First-principles data

Q: What does rev-vdW-DF2 give for Ta(NH3)Cp2 adsorbed on N-terminated ε-TaN(10-11)?
A: The d(Ta–N) in the adsorbate is 2.37 Å.